Simulation summary

compound & space group & system & theory & remark & computed Eg [eV] & experimental value \\
\hline
NiBi3 & Pnma & - & r2SCAN & - & 0.0 & band gap 0 eV (orthorhombic, a metal, no gap) \\
RbCuO & Cmcm & - & HSE06 & - & 2.2 & - \\
rhombohedral CaPdF6 & No. 148 & - & HSE06 & - & 4.5 & - \\
perovskite LiEuH3 & - & - & HSE06 & - & 0.8 & - \\
cubic CsLuF4 & No. 227 & - & PBE0 & - & 6.8 & - \\
orthorhombic BaBOF3 & No. 40 & - & HSE06 & - & 8.0 & - \\
monoclinic Rb3Pd2Sc3Se10 & No. 8 & - & HSE06 & - & 0.8 & - \\
tetragonal K2GaF5 & No. 107 & - & TASK & - & 8.5 & - \\
tetragonal Li4AgI5 & No. 82 & - & an optimally tuned hybrid with spin-orbit coupling & - & 6.0 & - \\
monoclinic B2CN2 & No. 6 & - & r2SCAN+rVV10 & - & 1.1 & - \\
orthorhombic KCuVSe3 & No. 63 & - & HSE06 & - & 0.0 & - \\
tetragonal MnFe4B2P & No. 140 & - & r2SCAN & - & 0.0 & - \\
orthorhombic K2PtSe2 & No. 71 & - & HSE06 & - & 2.0 & - \\
CsIrS2 & R-3m & - & HSE06 with spin-orbit coupling & - & 2.3 & - \\
1T-Sc2CCl2 & P-3m1 & - & HSE06 & - & 1.6 & - \\
SrLuCuTe3 & Cmcm & - & DD-r2SCANH with spin-orbit coupling & - & 1.3 & - \\
cubic Mo3Zn & No. 223 & - & r2SCAN & - & 0.0 & - \\
tetragonal NdIrAl4Si2 & No. 123 & treated as non-magnetic & PBE & 4f levels left out & 0.0 & - \\
hexagonal Y4CoC2O & No. 194 & treated as non-magnetic & r2SCAN & - & 0.0 & - \\
monoclinic MgCl2·H2O & No. 4 & - & HSE06 & - & 6.8 & - \\
LiFeN & Pmma & - & r2SCAN & - & 0.0 & - \\
hexagonal EuNbB4 & No. 191 & - & r2SCAN & - & 0.0 & - \\
orthorhombic sodium monouranate & No. 65 & - & DD-r2SCANH with spin-orbit coupling & - & 5.5 & - \\
Mg2P2O7·2H2O & C2 & - & r2SCAN & - & 6.3 & - \\